Calculated properties

Calculations on Fe4RhAlSi4 (space group P4mm) with r2SCAN meta-GGA yield a density of 7.12 g/cm³, a cohesive energy of 5.01 eV/atom and a states at Fermi level of 0.176 per eV per atom.
Calculations on MoON (space group Pc) with r2SCAN meta-GGA yield a density of 6.16 g/cm³, a cohesive energy of 5.42 eV/atom and a states at Fermi level of 0.261 per eV per atom.